Calculated properties

When the (001) surface of SrPtIn2 in Cmcm (16.0 Å film) is calculated with PET-OMat-S (machine-learned potential), the surface formation energy is 0.74 J/m2.
We ran GGA-PBEsol on hexagonal Li₂AgP (0001) in P6₃/mmc (3.8 Å film) and found that its surface formation energy is 0.58 J/m2.
We ran DFT-LDA on rhombohedral Ga₂GeTe (112̄0) in R3m (4.2 Å film) and found that its surface formation energy is 0.53 J/m2.
We ran GGA-PBEsol on Cu3Ti-type Cu₃Sn (100) (8.5 Å film) and found that its surface formation energy is 1.07 J/m2.
When tetragonal Fe₂CoPd (110) in P4/mmm (5.7 Å film) is calculated with GGA-PBEsol, the surface formation energy is 2.34 J/m2.
We ran MACE-MPA-0 (machine-learned potential) on the (110) surface of B2 TiZn in Pm-3m (10.9 Å film) and found that its surface formation energy is 1.72 J/m2.
When orthorhombic NbMo (010) in Cmmm (4.5 Å film) is calculated with PET-OMat-S (machine-learned potential), the surface formation energy is 2.37 J/m2.
When the (11-20) surface of kotulskite (PdTe) in P63/mmc (6.3 Å film) is calculated with GGA-PBE, the surface formation energy is 0.44 J/m2.